Simulation summary

## GaHf2N (R-3m, #166)
PET-OMat-S (machine-learned potential) results
remark: without LO-TO splitting
top optical phonon: 527 cm⁻¹

## GaIn3Sc4Sr4 (I4mm, #107), -1% [110] uniaxial strain
r2SCAN results
remark: without LO-TO splitting
top optical phonon: 233 cm⁻¹

## inverse Heusler SnRuMn2, -1.5% isotropic strain within the (111) plane
PBEsol results
remark: doubtful; without LO-TO splitting
top optical phonon: 260 cm⁻¹

## Zr2TiSe3S3 (P1, #1)
r2SCAN+D3(BJ) results
remark: without LO-TO splitting
top optical phonon: 327 cm⁻¹

## ScAg2CsP2O8 (P-3m1, #164), using the CsK2ScP2O8 cell parameters
r2SCAN results
remark: without LO-TO splitting
top optical phonon: 1096 cm⁻¹

## HfZr2Au (P4/mmm)
HISS results
remark: without LO-TO splitting
top optical phonon: 179 cm⁻¹

## Ag3SO4F (P-43m, #215), -3% [110] uniaxial strain
PBEsol results
remark: without LO-TO splitting
top optical phonon: 1038 cm⁻¹

## MgCa2NAs (P4/mmm, #123)
PBEsol results
remark: without LO-TO splitting
top optical phonon: 546 cm⁻¹